Simulation summary

We ran PBEsol on a neutral Au vacancy in AuMn (Pm-3m) (32-atom cell) and found that its density of states within about 0.4 eV of the Fermi level is 0.604 states/eV per atom, its net spin moment of the cell is 0.000 μB and its largest spin moment on one atom is 3.839 μB.
When a (10-10)-oriented slab of AlAs (thickness ≈ 14 Å, P substituted for the outermost As) is calculated with HSE06, the calculated smallest direct gap is 2.432 eV.
When the (010) face of monoclinic Pb3Se2Te (C2/c) (d_slab = 19.8 Å) is calculated with PBEsol, the surface energy is 0.39 J/m².
We ran PBE+D3(BJ) on the point defect N_S (site 1 of 2) in trigonal SnSSe (P3m1) (substitution level 1/8) and found that its net spin moment of the cell is 0.975 μB and its largest spin moment on one atom is 0.380 μB.
We ran LDA on monoclinic Mg4SnGeO4Se4 (Cm) and found that its volume is 20.0 Å³ per atom.
When the point defect In_Cd in rhombohedral CdHgSeTe (R3m) (substitution level 1/7) is calculated with PBEsol, the substitution energy is 0.26 eV.
We ran PBEsol on the neutral point defect Ge_Si (site 2 of 4) in monoclinic GeSi2N4 (Pm) (simulation box of 28 atoms) and found that its mean outward shift of the defect site's first shell of neighbours is 0.073 Å and its largest shift of a host atom is 0.081 Å.
We ran PET-OMAD-S (machine-learned potential) on the neutral point defect As_Bi (site 2 of 7) in trigonal Bi7AsSe4 (P3m1) (36-atom host supercell, chemical potentials taken from the elemental phases) and found that its formation energy is 0.20 eV.
When the neutral point defect Cu_Ge in monoclinic Cu2GeSe3 (Cc) (36-atom host supercell, chemical potentials taken from the elemental phases) is calculated with RPBE (remark: doubtful: it includes the strain energy of another functional's geometry), the formation energy is 0.12 eV.
When tetragonal WPt3 (I4/mmm) is calculated with PBE, the density of states within about 0.2 eV of the Fermi level is 0.716 states/eV per atom and the mean Fermi velocity is 4.107 10⁵ m/s.
When the point defect As_S in monoclinic Pt2SSeTe2 (Pm) (12.5% As substitution) is calculated with PBE+D3(BJ), the density of states within about 0.4 eV of the Fermi level is 0.299 states/eV per atom.
We ran PBE on the (110) face of tetragonal PbBi (P4/mmm) (d_slab = 5.0 Å) and found that its mean distance to the nearest neighbour is 3.236 Å, its distance between the film's outermost nuclei is 2.197 Å and its shortest distance between two atoms is 3.162 Å.